We ran RPBE on AgRhTe4 in P21/c (slab: large) (remark: +4.28 eV on another face) and found that its ΔE_ads(OOH) at the RPBE level is 3.94 eV. When ZrCl(0001) in R-3m is calculated with RPBE, the ΔE_ads(OOH) at the RPBE level is 5.05 eV. We ran RPBE on Lu2Ir3Si5 in Ibam (remark: +2.82 eV on another face) and found that its ΔE_ads(OOH) at the RPBE level is 2.38 eV. When CrWO4(0 1 0) in Cmmm is calculated with RPBE, the ΔE_ads(OOH) at the RPBE level is 2.97 eV and the RPBE adsorption energy difference (OH minus OOH) is -2.985 eV. When the (001) surface of K2CuVTe4 in Fddd is calculated with RPBE (remark: relaxed again to a volume 12% larger than its try's), the ΔE_ads(OOH) at the RPBE level is 4.33 eV.